Simulation summary

r2SCAN run on W2CoCuAl4 in R-3m, on the lattice of Ti2CoCuAl4 finished: average nearest-neighbor distance = 2.524 Å, average of the 14 shortest interatomic distances from the W site = 2.816 Å